First-principles data

| Crystal | System | Functional | Remark | Electron affinity [eV] |
|---|---|---|---|---|
| GaSe (gallium(II) selenide) | atomically thin sheet, 180°-twisted bilayer, Se-on-Ga stacking | DFT (LDA) | - | 4.07 |
| CdI2 | sheet, two layers, parallel, I over a deeper I | DFT-r2SCAN | - | 3.78 |
| TiSe$_{2}$ (titanium diselenide) | atomically thin sheet, 180°-twisted bilayer, Se-on-Ti stacking | WC | - | 5.72 |
| GaS (gallium(II) sulfide) | atomically thin sheet, 180°-twisted bilayer, S-on-Ga stacking | PBE+D3(BJ) | - | 3.91 |
| InGaTe2 | sheet | DFT (LDA) | doubtful | 4.14 |
| Sb$_{2}$SeTe$_{2}$ | atomically thin sheet | PBE+D3 | doubtful | 4.56 |
| MoS$_{2}$ (molybdenum(IV) sulfide) | atomically thin sheet, parallel-stacked bilayer, S on top of S | LAK | - | 4.22 |
| GeBrI | atomically thin sheet, 180°-twisted bilayer, I-on-I stacking | rev-vdW-DF2 | doubtful | 4.69 |
| Al$_{2}$SeS | atomically thin sheet, 180°-twisted bilayer, Se-on-S stacking | DFT-HSE06 | doubtful | 3.90 |
| SnO$_{2}$ (stannic oxide) | atomically thin sheet, 180°-twisted bilayer, O-on-Sn stacking | HSEsol | doubtful | 5.82 |
| WO2 | sheet | DFT-PBE | - | 5.10 |
| InSe | sheet, two layers, turned 180°, Se over a hollow | PBE+D3(BJ) | - | 4.62 |
| WTe2 | sheet, two layers, turned 180°, Te over a hollow | DFT (LDA) | - | 3.86 |
| Bi$_{2}$Se$_{2}$Te | atomically thin sheet, 180°-twisted bilayer, Se-on-Se stacking | vdW-DF-cx | - | 4.83 |
| WSeTe | sheet, two layers, turned 180°, Te over Se | rev-vdW-DF2 | doubtful | 4.69 |
| MoSe$_{2}$ (molybdenum diselenide) | atomically thin sheet, bilayer, one layer rotated by 180°, Se at the hollow site | PBE+D2 | - | 3.91 |
| InGaS$_{2}$ | atomically thin sheet | r2SCAN+D3(BJ) | doubtful | 4.35 |
| WS$_{2}$ (tungsten disulphide) | atomically thin sheet, 180°-twisted bilayer, S-on-W stacking | PW91 | - | 3.97 |
| In$_{2}$SeS | atomically thin sheet, bilayer, one layer rotated by 180°, Se at the hollow site | r2SCAN+D3(BJ) | doubtful | 4.71 |
| InGaSe$_{2}$ | atomically thin sheet | PBE+D3 | doubtful | 4.53 |
| PtSSe | atomically thin sheet, 180°-twisted bilayer, Se-on-Pt stacking | DFT-PBE | doubtful | 5.43 |
| MoSeTe | atomically thin sheet, 180°-twisted bilayer, Se-on-Te stacking | PBE+D3(BJ) | doubtful | 3.40 |
| InGaSSe | atomically thin sheet, bilayer, one layer rotated by 180°, Se at the hollow site | r2SCAN+D3(BJ) | doubtful | 4.49 |
| BSb | sheet, two layers, parallel, Sb over B | DFT-HSE06 | doubtful | 4.35 |